DFT-r2SCAN gives NpAsTe in P2_1/m, no. 11 a largest atomic magnetic moment of 3.72 μB, a saturation magnetisation μ_0M_s of 0.00 T, an absolute spin polarisation at the Fermi level of 0.0 % and a min(E_non-FM) − EFM of -177 meV per magnetic atom.
DFT-r2SCAN predicts that helium at an interstitial site in Ti3Cu2Ge3 in P6_3/mcm, no. 193 has a He binding energy (one added atom) of -1.68 eV, a relaxation volume of one He interstitial of 10.0 Å3 and a He-induced change in net cell magnetic moment (one atom added) of 0.00 μB.
Our DFT code (r2SCAN) predicts that germanium (dopant: gallium, concentration: 10^20 atoms/cm³, growth temperature: 700 °C) has a common logarithm of the number of holes per cubic centimeter of 20.00, an acceptor ionization energy of 0.00847 eV and a supersaturation (μ − μ_sat) of -0.566 eV.
DFT-r2SCAN predicts that ZnIr2Se4 in P-3m1, no. 164 has a density of 8.19 g/cm^3, a signed distance to the hull of all other phases (positive above) of 188 meV atom⁻¹ and an atomization energy per atom of 4.01 eV/atom.
VASP (PBEsol with hybrid band edges) gives cubic GaN, doped with 10^16.5 cm⁻³ Mg, grown at 1200 °C with anion share 1 and 10^0 bar of hydrogen, annealed at 900 °C (remark: hydrogen from H2 or its compound with the anion, whichever gives it the lower chemical potential) an acceptor ionization energy of 0.127 eV.
DFT-PBE gives the (0001) surface of Sr2Ni3 in P-3m1, no. 164 (non-spin-polarized) a work function Φ of 2.94 eV.
VASP (RPBE) predicts that Cu3Rh/Rh(111) at −2% strain has a minimum energy change for swapping with a second-layer atom of 0.24 eV, an offset of OH above the linear scaling relation of -0.06 eV, an ORR overpotential of 1.25 V and a hydrogen evolution overpotential of 0.19 V.
DFT-HSE06 gives As2TeSe2 in P2_1/c, no. 14 a theoretical smallest valence-to-conduction band separation at the same k-point of 1.86 eV.
DFT-r2SCAN gives CsLiWO4 in I-4, no. 82 a heat of formation of -2.43 eV/atom.
Our DFT code (r2SCAN) gives SnS, doped with 10^18.6 cm⁻³ Na, grown at 400 °C with anion share 1 a common logarithm of the number of holes per cubic centimeter of 19.79 and a supersaturation (μ − μ_sat) of -0.348 eV.
DD-r2SCANH with spin-orbit coupling predicts that CuAsO4 in C2/c, no. 15 has a DD-r²SCANH direct–fundamental gap difference Eg,dir − Eg of 0.00 eV.
r2SCAN+rVV10 predicts that dolomite-type BaTi(BO3)2 in R-3 has an electron density-of-states effective mass of 4.97 m_e, an effective electron mass mn* in the direction of lowest mass of 1.67 m_e, an energy separation to the next conduction band at the CBM of 0.31 eV, a m*_DOS,h of 3.74 m_e, an effective hole mass mh* along the direction of smallest mass of 1.60 m_e and a VB1–VB2 splitting at the VBM of 0.38 eV.